Q: What does PBEsol give for a (100)-oriented surface of silver zinc vanadium oxide (AgZnVO4) (#82) (10.1 Å slab)?
A: The IP is 6.9 eV.

Task: estimate the PBEsol result for a neutral Sb vacancy in LaIrSb (P31m) (27-atom cell, from the pure elements).
Answer: formation energy 1.6 eV

Q: What does HSE06 give for the W-Ni compound WNi7 (#187)?
A: The density of states within about 0.4 eV of the Fermi energy is 0.562 states/eV per atom.

Q: What does PET-OMat-S (machine-learned potential) give for titanium niobium germanide (Ti3Nb3Ge4) (#38)?
A: The Voigt–Reuss–Hill shear modulus is 80.96 GPa, the polycrystalline Young's modulus (Hill) is 206.4 GPa, the highest zone-center phonon frequency of the computed cell is 301.3 1/cm, the Poisson's ratio νH in the Hill approximation is 0.275, the longitudinal wave velocity of the polycrystalline aggregate is 6.039 km s⁻¹ and the transverse acoustic velocity vT in polycrystalline form is 3.366 km s⁻¹.